[ωB97M-V/SMD//B3LYP-D4] intermediate in the aqueous cleavage of the Ge-F bond of Ge(OH)3-F by acid hydrolysis with H3O⁺, 3 further explicit waters, etchant at 1 mol/L, associative path; at this point: adduct: Wiberg index of the scissile Ge–F bond to the leaving group = 0.53, intrinsic atomic orbital partial charge on the central germanium atom = 1.80 e, leaving-fluorine IAO charge = -0.63 e